Simulation summary

* cubic BaTiO3 in Pm-3m, -0.75% biaxial strain in the (001) plane: DFT (PBEsol) density 6.193 g/cm³, mean distance to the nearest neighbour 2.145 Å, shortest distance from Ti to its first shell of neighbours 1.976 Å, longest distance from Ti to its first shell of neighbours 2.002 Å, strain normal to the (001) plane 0.531 %; vs measured: unstrained BaTiO3 (cubic, Pm-3m): density 6.02 g/cm³
* Mn2V2GeSi in P4mm: DFT (PBEsol) (remark: not the ground state) density 6.830 g/cm³, mean distance to the nearest neighbour 2.372 Å, lattice constant a 3.427 Å, lattice constant c 6.468 Å, mean distance from the Mn site to its first shell of neighbours 2.664 Å
* WVS2Se2 in P3m1: PBE+D3(BJ) density 6.957 g/cm³, mean distance to the nearest neighbour 2.430 Å, lattice constant a 3.216 Å, lattice constant c 24.34 Å, mean distance from the W site to its 6 nearest neighbours 2.498 Å
* PbGeCSe in P3m1: rev-vdW-DF2 density 7.706 g/cm³, mean distance to the nearest neighbour 2.214 Å, lattice constant a 3.257 Å, lattice constant c 8.699 Å, mean distance from the Ge site to its 3 nearest neighbours 1.964 Å